Relaxed structures from a DFT study of Rh on Os's site at the I2 stacking fault on (0001) in Os (P63/mmc)

They can include metastable forms and reference structures, such as a clean host or a free molecule. Learned potentials proposed many of the starting structures, and made any amorphous part.

A guest at one site (Os143Rh), relaxed in r2SCAN:
144
Lattice="8.2144 -4.7426 0 0 9.4852 0 -1.3691 -0.7904 25.9871" pbc="T T T"
Os 6.845 -3.953 2.115
Os 2.737 -1.581 2.114
Os 5.475 -1.582 2.117
Os 1.368 0.79 2.12
Os 4.106 0.79 2.114
Os 6.844 0.79 2.116
Os 0 3.161 2.114
Os 2.737 3.161 2.114
Os 5.475 3.161 2.116
Os 1.368 5.533 2.117
Os 4.106 5.532 2.116
Os -0.001 7.904 2.115
Os 4.106 -2.371 4.276
Os 6.845 -2.372 4.279
Os -0.001 -0.001 4.275
Os 2.738 -0.001 4.275
Os 5.475 -0.001 4.276
Os 1.368 2.372 4.275
Os 4.107 2.371 4.279
Os 6.844 2.371 4.276
Os 0 4.742 4.276
Os 2.737 4.742 4.276
Os 5.475 4.742 4.276
Os 1.368 7.113 4.279
Os 6.847 -3.955 6.444
Os 2.74 -1.578 6.443
Os 5.478 -1.582 6.448
Os 1.369 0.79 6.44
Os 4.106 0.787 6.444
Os 6.845 0.791 6.444
Os 0.003 3.162 6.443
Os 2.735 3.162 6.444
Os 5.475 3.161 6.447
Os 1.369 5.535 6.448
Os 4.108 5.533 6.444
Os -0.002 7.907 6.444
Os 4.109 -2.372 8.582
Os 6.853 -2.375 8.589
Os 0.003 0.002 8.579
Os 2.737 0.002 8.58
Os 5.479 0.001 8.582
Os 1.37 2.369 8.58
Os 4.102 2.368 8.589
Os 6.845 2.37 8.582
Os 0 4.745 8.582
Os 2.74 4.745 8.582
Os 5.475 4.743 8.582
Os 1.37 7.122 8.589
Os 6.822 -3.963 10.746
Os 2.751 -1.595 10.747
Os 5.469 -1.583 10.745
Os 4.121 0.78 10.746
Os 6.841 0.788 10.742
Os -0.006 3.18 10.747
Os 2.736 3.179 10.746
Os 5.475 3.161 10.745
Os 1.363 5.528 10.745
Os 4.103 5.53 10.742
Os -0.021 7.889 10.746
Rh 1.364 0.788 10.759
Os 5.484 -3.159 13.003
Os 1.373 -0.8 13.01
Os 4.103 -0.783 12.992
Os 6.852 -0.791 13.003
Os -0.006 1.589 13.01
Os 2.753 1.589 13.01
Os 5.477 1.583 13.003
Os 1.373 3.944 12.992
Os 4.11 3.952 13.003
Os 6.859 3.96 12.993
Os 0.006 6.329 13.003
Os 2.741 6.329 13.003
Os 4.108 -2.372 15.163
Os 6.845 -2.372 15.159
Os -0.001 0 15.16
Os 2.737 0 15.16
Os 5.476 -0.002 15.163
Os 1.368 2.37 15.16
Os 4.106 2.371 15.159
Os 6.843 2.372 15.162
Os 0 4.744 15.163
Os 2.736 4.743 15.163
Os 5.475 4.74 15.162
Os 1.369 7.114 15.159
Os 5.476 -3.162 17.303
Os 1.369 -0.79 17.302
Os 4.107 -0.791 17.3
Os 6.846 -0.79 17.303
Os 0 1.58 17.302
Os 2.737 1.58 17.302
Os 5.476 1.58 17.302
Os 1.369 3.952 17.3
Os 4.106 3.952 17.302
Os 6.845 3.952 17.3
Os -0.001 6.324 17.303
Os 2.739 6.324 17.303
Os 4.108 -2.371 19.472
Os 6.846 -2.371 19.469
Os 0.001 0.001 19.472
Os 2.739 0 19.471
Os 5.477 0 19.472
Os 1.37 2.372 19.471
Os 4.108 2.372 19.469
Os 6.846 2.372 19.471
Os 0.001 4.743 19.472
Os 2.739 4.743 19.472
Os 5.477 4.743 19.471
Os 1.37 7.114 19.469
Os 5.478 -3.162 21.631
Os 1.37 -0.79 21.631
Os 4.108 -0.79 21.63
Os 6.847 -0.79 21.631
Os 0.001 1.581 21.631
Os 2.739 1.581 21.632
Os 5.477 1.582 21.631
Os 1.37 3.953 21.63
Os 4.108 3.953 21.631
Os 6.847 3.953 21.63
Os 0.001 6.324 21.631
Os 2.739 6.324 21.631
Os 4.107 -2.371 23.787
Os 6.846 -2.371 23.786
Os 0 0 23.79
Os 2.739 0 23.786
Os 5.476 0 23.787
Os 1.369 2.372 23.786
Os 4.107 2.371 23.786
Os 6.845 2.371 23.786
Os 0 4.743 23.787
Os 2.738 4.743 23.787
Os 5.476 4.742 23.786
Os 1.369 7.114 23.786
Os 5.476 -3.162 25.948
Os 1.369 -0.79 25.946
Os 4.107 -0.791 25.947
Os 6.845 -0.79 25.948
Os 0 1.581 25.946
Os 2.738 1.581 25.948
Os 5.476 1.581 25.948
Os 1.369 3.952 25.947
Os 4.107 3.952 25.948
Os 6.845 3.952 25.945
Os 0 6.324 25.948
Os 2.738 6.323 25.948

A guest at one site (Os143Rh), relaxed in r2SCAN:
144
Lattice="8.2144 -4.7426 0 0 9.4852 0 -1.3691 -0.7904 25.9871" pbc="T T T"
Os 6.844 -3.952 2.115
Os 2.737 -1.581 2.119
Os 5.475 -1.582 2.117
Os 1.369 0.791 2.114
Os 4.106 0.79 2.116
Os 6.845 0.79 2.116
Os -0.001 3.161 2.119
Os 2.737 3.161 2.116
Os 5.476 3.161 2.119
Os 1.368 5.533 2.117
Os 4.106 5.533 2.116
Os -0.001 7.903 2.115
Os 4.105 -2.371 4.279
Os 6.842 -2.373 4.276
Os 0 0 4.273
Os 2.737 0.003 4.276
Os 5.476 0 4.276
Os 1.371 2.369 4.276
Os 4.108 2.372 4.279
Os 6.847 2.369 4.276
Os -0.001 4.741 4.279
Os 2.737 4.742 4.276
Os 5.476 4.745 4.276
Os 1.366 7.112 4.276
Os 6.846 -3.953 6.428
Os 2.735 -1.578 6.446
Os 5.475 -1.579 6.444
Os 1.369 0.79 6.428
Os 4.11 0.79 6.444
Os 6.844 0.789 6.444
Os 0.001 3.157 6.446
Os 2.74 3.164 6.444
Os 5.481 3.164 6.446
Os 1.371 5.531 6.444
Os 4.105 5.533 6.444
Os 0 7.906 6.428
Os 4.108 -2.37 8.584
Os 6.842 -2.372 8.583
Rh 0.001 0.001 8.589
Os 2.74 0.005 8.583
Os 5.478 0.001 8.585
Os 1.374 2.37 8.583
Os 4.109 2.372 8.584
Os 6.85 2.369 8.584
Os 0.001 4.742 8.584
Os 2.739 4.743 8.585
Os 5.477 4.748 8.584
Os 1.367 7.111 8.583
Os 2.729 -1.582 10.737
Os 5.474 -1.591 10.747
Os 4.098 0.792 10.747
Os 6.847 0.792 10.748
Os -0.005 3.155 10.737
Os 2.735 3.153 10.747
Os 5.473 3.16 10.737
Os 1.359 5.535 10.747
Os 4.109 5.534 10.748
Os 6.825 -3.944 10.766
Os 1.385 0.799 10.766
Os -0.003 7.882 10.766
Os 5.485 -3.166 12.991
Os 1.369 -0.784 13.002
Os 4.118 -0.787 13.001
Os 6.846 -0.781 13.001
Os 0.005 1.578 13.002
Os 2.732 1.577 12.991
Os 5.478 1.577 13
Os 1.377 3.96 13.001
Os 4.105 3.956 13
Os 6.854 3.957 13.003
Os 0.001 6.333 12.991
Os 2.747 6.32 13.001
Os 4.104 -2.371 15.164
Os 6.844 -2.371 15.163
Os -0.001 -0.001 15.165
Os 2.738 -0.001 15.162
Os 5.475 -0.001 15.159
Os 1.368 2.371 15.162
Os 4.108 2.372 15.165
Os 6.844 2.37 15.162
Os -0.001 4.739 15.164
Os 2.737 4.742 15.159
Os 5.475 4.742 15.162
Os 1.368 7.112 15.163
Os 5.476 -3.161 17.3
Os 1.369 -0.791 17.302
Os 4.107 -0.791 17.303
Os 6.845 -0.79 17.303
Os 0 1.581 17.302
Os 2.739 1.581 17.301
Os 5.476 1.581 17.302
Os 1.368 3.952 17.303
Os 4.107 3.952 17.302
Os 6.845 3.952 17.304
Os 0 6.323 17.3
Os 2.738 6.324 17.303
Os 4.108 -2.371 19.471
Os 6.846 -2.37 19.472
Os 0 0 19.469
Os 2.739 0.001 19.471
Os 5.477 0.001 19.469
Os 1.37 2.371 19.471
Os 4.108 2.372 19.472
Os 6.846 2.372 19.47
Os 0 4.743 19.471
Os 2.739 4.743 19.469
Os 5.477 4.742 19.47
Os 1.37 7.114 19.472
Os 5.477 -3.162 21.63
Os 1.37 -0.789 21.631
Os 4.108 -0.79 21.631
Os 6.846 -0.79 21.632
Os 0.001 1.581 21.631
Os 2.739 1.581 21.631
Os 5.478 1.581 21.631
Os 1.37 3.953 21.631
Os 4.108 3.953 21.631
Os 6.847 3.953 21.635
Os 0.001 6.324 21.63
Os 2.739 6.324 21.632
Os 4.107 -2.371 23.788
Os 6.845 -2.371 23.788
Os 0.001 0.001 23.785
Os 2.738 0 23.787
Os 5.476 0 23.786
Os 1.369 2.372 23.787
Os 4.107 2.371 23.788
Os 6.845 2.371 23.786
Os 0 4.743 23.788
Os 2.738 4.742 23.786
Os 5.476 4.743 23.786
Os 1.369 7.114 23.788
Os 5.476 -3.162 25.945
Os 1.369 -0.79 25.945
Os 4.107 -0.791 25.947
Os 6.845 -0.791 25.948
Os 0.001 1.58 25.945
Os 2.738 1.581 25.948
Os 5.477 1.581 25.946
Os 1.369 3.952 25.947
Os 4.107 3.952 25.946
Os 6.845 3.952 25.948
Os 0 6.323 25.945
Os 2.738 6.324 25.948

A guest at one site (Os143Rh), relaxed in r2SCAN:
144
Lattice="8.2144 -4.7426 0 0 9.4852 0 -1.3691 -0.7904 25.9871" pbc="T T T"
Os 6.844 -3.956 2.117
Os 2.739 -1.58 2.117
Os 5.477 -1.582 2.119
Os 1.368 0.79 2.112
Os 4.106 0.787 2.117
Os 6.844 0.79 2.116
Os 0.001 3.162 2.117
Os 2.735 3.163 2.117
Os 5.474 3.16 2.119
Os 1.368 5.534 2.119
Os 4.106 5.533 2.116
Os -0.003 7.905 2.117
Os 4.108 -2.374 4.274
Os 6.848 -2.374 4.28
Os 0.001 0 4.263
Os 2.736 0.001 4.263
Os 5.479 -0.001 4.275
Os 1.368 2.369 4.263
Os 4.103 2.369 4.28
Os 6.843 2.368 4.274
Os -0.002 4.745 4.274
Os 2.739 4.745 4.275
Os 5.472 4.742 4.274
Os 1.368 7.117 4.28
Os 6.841 -3.958 6.445
Os 2.746 -1.582 6.445
Os 5.476 -1.58 6.445
Rh 1.37 0.791 6.442
Os 4.112 0.785 6.445
Os 6.846 0.79 6.443
Os 0.003 3.17 6.445
Os 2.736 3.169 6.445
Os 5.477 3.162 6.445
Os 1.369 5.532 6.445
Os 4.107 5.533 6.443
Os -0.007 7.903 6.445
Os 4.111 -2.374 8.586
Os 6.849 -2.372 8.579
Os 0.005 0.003 8.596
Os 2.734 0.003 8.596
Os 5.481 0 8.586
Os 1.37 2.366 8.596
Os 4.106 2.371 8.578
Os 6.843 2.369 8.586
Os 0 4.747 8.586
Os 2.74 4.747 8.586
Os 5.473 4.742 8.586
Os 1.37 7.117 8.579
Os 6.844 -3.96 10.742
Os 2.738 -1.578 10.742
Os 5.471 -1.583 10.744
Os 4.101 0.783 10.741
Os 6.841 0.788 10.746
Os 0.002 3.16 10.742
Os 2.728 3.16 10.741
Os 5.473 3.16 10.744
Os 1.365 5.529 10.744
Os 4.103 5.53 10.746
Os -0.008 7.907 10.742
Os 1.364 0.788 10.757
Os 5.482 -3.158 13.002
Os 1.374 -0.793 13.001
Os 4.111 -0.788 13
Os 6.849 -0.79 13.002
Os 0.001 1.586 13.001
Os 2.746 1.586 13.002
Os 5.48 1.585 13.002
Os 1.373 3.954 13
Os 4.113 3.953 13.002
Os 6.848 3.954 12.999
Os 0.006 6.327 13.002
Os 2.74 6.327 13.002
Os 4.106 -2.372 15.162
Os 6.844 -2.372 15.162
Os -0.001 -0.001 15.162
Os 2.738 -0.001 15.162
Os 5.475 -0.001 15.162
Os 1.368 2.371 15.162
Os 4.106 2.371 15.163
Os 6.844 2.371 15.162
Os -0.001 4.742 15.162
Os 2.737 4.742 15.162
Os 5.475 4.742 15.162
Os 1.368 7.113 15.162
Os 5.476 -3.162 17.302
Os 1.369 -0.79 17.302
Os 4.107 -0.791 17.302
Os 6.845 -0.791 17.302
Os 0 1.58 17.302
Os 2.737 1.58 17.302
Os 5.476 1.581 17.302
Os 1.369 3.952 17.302
Os 4.107 3.952 17.302
Os 6.845 3.952 17.301
Os -0.001 6.324 17.302
Os 2.738 6.324 17.302
Os 4.108 -2.371 19.471
Os 6.846 -2.371 19.471
Os 0.001 0 19.473
Os 2.739 0 19.471
Os 5.477 0 19.471
Os 1.37 2.372 19.471
Os 4.108 2.372 19.471
Os 6.845 2.372 19.471
Os 0.001 4.743 19.471
Os 2.739 4.743 19.471
Os 5.477 4.742 19.471
Os 1.37 7.115 19.471
Os 5.477 -3.161 21.632
Os 1.37 -0.79 21.631
Os 4.108 -0.79 21.632
Os 6.846 -0.79 21.631
Os 0.001 1.581 21.631
Os 2.739 1.581 21.632
Os 5.477 1.581 21.632
Os 1.37 3.953 21.632
Os 4.108 3.953 21.632
Os 6.846 3.953 21.631
Os 0.001 6.324 21.632
Os 2.739 6.324 21.631
Os 4.108 -2.371 23.787
Os 6.846 -2.371 23.785
Os 0 0 23.788
Os 2.738 0 23.786
Os 5.476 0 23.787
Os 1.369 2.372 23.786
Os 4.107 2.371 23.787
Os 6.845 2.372 23.786
Os 0 4.743 23.787
Os 2.738 4.743 23.787
Os 5.476 4.742 23.786
Os 1.37 7.114 23.785
Os 5.477 -3.162 25.948
Os 1.37 -0.791 25.946
Os 4.107 -0.791 25.948
Os 6.846 -0.791 25.948
Os 0 1.582 25.946
Os 2.737 1.58 25.948
Os 5.476 1.581 25.948
Os 1.369 3.952 25.948
Os 4.107 3.952 25.948
Os 6.844 3.951 25.946
Os 0 6.324 25.948
Os 2.738 6.324 25.948

A guest at one site (Os143Rh), relaxed in r2SCAN:
144
Lattice="8.2144 -4.7426 0 0 9.4852 0 -1.3691 -0.7904 25.9871" pbc="T T T"
Os 6.842 -3.958 2.116
Os 2.743 -1.581 2.116
Os 5.475 -1.581 2.115
Rh 1.368 0.79 2.117
Os 4.109 0.785 2.116
Os 6.844 0.79 2.116
Os 0.003 3.166 2.116
Os 2.734 3.166 2.116
Os 5.476 3.161 2.115
Os 1.368 5.532 2.115
Os 4.106 5.532 2.116
Os -0.007 7.904 2.116
Os 4.108 -2.373 4.276
Os 6.848 -2.374 4.27
Os 0 0 4.29
Os 2.737 0 4.291
Os 5.478 -0.001 4.276
Os 1.369 2.37 4.291
Os 4.103 2.369 4.27
Os 6.843 2.369 4.276
Os -0.001 4.745 4.276
Os 2.738 4.745 4.276
Os 5.473 4.742 4.276
Os 1.368 7.118 4.27
Os 6.845 -3.954 6.444
Os 2.74 -1.58 6.444
Os 5.479 -1.582 6.441
Os 1.369 0.791 6.448
Os 4.108 0.788 6.444
Os 6.846 0.791 6.444
Os 0.002 3.163 6.444
Os 2.737 3.163 6.444
Os 5.475 3.161 6.441
Os 1.369 5.535 6.441
Os 4.108 5.533 6.444
Os -0.002 7.905 6.444
Os 4.109 -2.371 8.584
Os 6.846 -2.37 8.583
Os 0 0 8.585
Os 2.74 0 8.585
Os 5.477 0 8.584
Os 1.37 2.373 8.585
Os 4.108 2.372 8.582
Os 6.846 2.372 8.584
Os 0.001 4.743 8.584
Os 2.739 4.743 8.584
Os 5.478 4.743 8.584
Os 1.37 7.114 8.583
Os 6.841 -3.956 10.747
Os 2.735 -1.583 10.747
Os 5.473 -1.584 10.745
Os 1.365 0.788 10.746
Os 4.104 0.788 10.747
Os 6.841 0.788 10.746
Os -0.003 3.16 10.747
Os 2.734 3.16 10.747
Os 5.471 3.159 10.745
Os 1.365 5.531 10.745
Os 4.103 5.531 10.746
Os -0.005 7.903 10.747
Os 5.481 -3.161 13
Os 1.374 -0.789 13
Os 4.11 -0.787 13
Os 6.85 -0.788 13
Os 0.004 1.584 13
Os 2.742 1.583 13.001
Os 5.481 1.583 13
Os 1.373 3.953 13
Os 4.111 3.955 13
Os 6.849 3.954 12.999
Os 0.003 6.327 13
Os 2.742 6.326 13
Os 4.106 -2.372 15.162
Os 6.844 -2.372 15.162
Os -0.001 -0.001 15.164
Os 2.737 -0.001 15.162
Os 5.475 -0.001 15.162
Os 1.368 2.371 15.162
Os 4.106 2.371 15.162
Os 6.844 2.371 15.162
Os -0.001 4.742 15.162
Os 2.737 4.742 15.162
Os 5.475 4.742 15.162
Os 1.368 7.113 15.162
Os 5.476 -3.162 17.303
Os 1.369 -0.79 17.301
Os 4.107 -0.791 17.302
Os 6.845 -0.79 17.302
Os 0 1.581 17.301
Os 2.738 1.581 17.303
Os 5.476 1.58 17.302
Os 1.369 3.952 17.302
Os 4.107 3.952 17.302
Os 6.845 3.952 17.301
Os 0 6.323 17.303
Os 2.738 6.323 17.302
Os 4.108 -2.371 19.472
Os 6.847 -2.371 19.469
Os 0.001 0 19.473
Os 2.739 0 19.469
Os 5.477 0 19.471
Os 1.369 2.372 19.469
Os 4.108 2.372 19.471
Os 6.845 2.372 19.47
Os 0.001 4.743 19.472
Os 2.739 4.743 19.471
Os 5.477 4.742 19.47
Os 1.37 7.115 19.469
Os 5.478 -3.161 21.634
Os 1.371 -0.79 21.63
Os 4.108 -0.79 21.632
Os 6.847 -0.79 21.632
Os 0.001 1.582 21.63
Os 2.739 1.581 21.633
Os 5.477 1.582 21.632
Os 1.37 3.953 21.632
Os 4.108 3.953 21.632
Os 6.845 3.952 21.63
Os 0.001 6.324 21.634
Os 2.739 6.324 21.632
Os 4.109 -2.372 23.79
Os 6.848 -2.37 23.787
Os 0 0 23.783
Os 2.739 -0.003 23.787
Os 5.476 0 23.787
Os 1.367 2.373 23.787
Os 4.106 2.37 23.79
Os 6.843 2.373 23.787
Os 0 4.744 23.79
Os 2.738 4.743 23.787
Os 5.476 4.74 23.787
Os 1.372 7.115 23.787
Os 1.368 -0.789 25.932
Os 4.11 -0.791 25.947
Os 6.844 -0.788 25.947
Os 0 1.579 25.932
Os 5.475 1.578 25.947
Os 1.37 3.955 25.947
Os 4.104 3.952 25.947
Os 6.846 3.953 25.932
Os 2.74 6.321 25.947
Os 5.48 -3.164 25.952
Os 2.734 1.579 25.951
Os 0 6.328 25.952

A guest at one site (Os143Rh), relaxed in r2SCAN:
144
Lattice="8.2144 -4.7426 0 0 9.4852 0 -1.3691 -0.7904 25.9871" pbc="T T T"
Os 6.846 -3.954 2.128
Os 2.734 -1.579 2.11
Os 5.473 -1.579 2.116
Os 1.367 0.789 2.128
Os 4.11 0.791 2.116
Os 6.843 0.787 2.116
Os -0.001 3.157 2.11
Os 2.739 3.164 2.116
Os 5.479 3.163 2.111
Os 1.369 5.53 2.116
Os 4.103 5.533 2.116
Os -0.001 7.906 2.128
Os 4.105 -2.371 4.273
Os 6.842 -2.373 4.275
Os 0 0 4.279
Os 2.737 0.003 4.274
Os 5.476 0 4.275
Os 1.371 2.369 4.274
Os 4.108 2.372 4.273
Os 6.847 2.369 4.274
Os -0.001 4.741 4.273
Os 2.737 4.742 4.275
Os 5.476 4.745 4.274
Os 1.366 7.112 4.275
Os 6.845 -3.952 6.445
Os 2.739 -1.581 6.443
Os 5.477 -1.581 6.444
Os 1.37 0.791 6.445
Os 4.107 0.791 6.444
Os 6.846 0.791 6.444
Os 0 3.162 6.443
Os 2.738 3.162 6.444
Os 5.477 3.162 6.443
Os 1.369 5.533 6.444
Os 4.108 5.533 6.444
Os 0 7.904 6.445
Os 4.108 -2.371 8.584
Os 6.846 -2.371 8.586
Os 0.001 0.001 8.582
Os 2.739 0.001 8.585
Os 5.477 0.001 8.584
Os 1.371 2.371 8.585
Os 4.108 2.372 8.584
Os 6.847 2.372 8.586
Os 0.001 4.743 8.584
Os 2.739 4.743 8.584
Os 5.477 4.744 8.586
Os 1.369 7.114 8.586
Os 6.841 -3.955 10.746
Os 2.734 -1.583 10.745
Os 5.472 -1.583 10.745
Os 1.365 0.788 10.747
Os 4.103 0.787 10.745
Os 6.841 0.788 10.745
Os -0.004 3.16 10.745
Os 2.734 3.16 10.745
Os 5.471 3.159 10.745
Os 1.365 5.531 10.745
Os 4.103 5.53 10.745
Os -0.004 7.902 10.746
Os 5.48 -3.16 13.001
Os 1.373 -0.787 13.001
Os 4.112 -0.788 13.001
Os 6.849 -0.788 13.001
Os 0.005 1.583 13.001
Os 2.741 1.583 13.001
Os 5.481 1.583 13.001
Os 1.373 3.955 13.001
Os 4.111 3.955 13.001
Os 6.85 3.955 13.003
Os 0.003 6.326 13.001
Os 2.743 6.326 13.001
Os 4.106 -2.372 15.163
Os 6.844 -2.372 15.162
Os -0.001 -0.001 15.161
Os 2.737 -0.001 15.162
Os 5.475 -0.001 15.162
Os 1.368 2.371 15.162
Os 4.106 2.371 15.163
Os 6.844 2.37 15.162
Os -0.001 4.742 15.163
Os 2.737 4.742 15.162
Os 5.475 4.742 15.162
Os 1.368 7.113 15.162
Os 5.476 -3.162 17.301
Os 1.369 -0.79 17.301
Os 4.107 -0.791 17.302
Os 6.845 -0.791 17.303
Os 0 1.58 17.301
Os 2.738 1.581 17.302
Os 5.476 1.58 17.301
Os 1.369 3.952 17.302
Os 4.107 3.952 17.301
Os 6.845 3.952 17.303
Os -0.001 6.323 17.301
Os 2.738 6.323 17.303
Os 4.108 -2.371 19.472
Os 6.846 -2.371 19.473
Os 0.002 0.001 19.47
Os 2.739 0.001 19.472
Os 5.477 0.001 19.472
Os 1.37 2.371 19.472
Os 4.108 2.372 19.473
Os 6.846 2.37 19.47
Os 0 4.743 19.472
Os 2.739 4.743 19.472
Os 5.476 4.744 19.47
Os 1.37 7.115 19.473
Os 5.475 -3.163 21.632
Os 1.37 -0.787 21.632
Os 4.108 -0.79 21.632
Os 6.846 -0.792 21.634
Os 0.003 1.58 21.632
Os 2.741 1.582 21.634
Os 5.479 1.58 21.632
Os 1.37 3.953 21.632
Os 4.108 3.955 21.632
Os 6.847 3.953 21.627
Os -0.001 6.323 21.632
Os 2.737 6.325 21.634
Os 4.105 -2.369 23.786
Os 6.845 -2.375 23.792
Os -0.001 -0.001 23.774
Os 2.741 0.001 23.786
Os 5.475 -0.003 23.786
Os 1.371 2.374 23.786
Os 4.11 2.373 23.791
Os 6.845 2.373 23.773
Os 0.001 4.74 23.786
Os 2.735 4.743 23.786
Os 5.478 4.741 23.773
Os 1.366 7.116 23.792
Os 5.469 -3.161 25.947
Os 1.373 -0.785 25.947
Os 4.107 -0.79 25.947
Os 6.845 -0.79 25.947
Os 0.007 1.582 25.947
Os 2.738 1.581 25.947
Os 5.479 1.574 25.947
Os 1.369 3.952 25.947
Os 4.103 3.958 25.947
Rh 6.845 3.952 25.946
Os -0.003 6.317 25.947
Os 2.738 6.323 25.947
